Simulation summary

crystal; space group; functional; V/N [A^3/atom]
Cu2TiF6; P-31m; r²SCAN+U; 11.8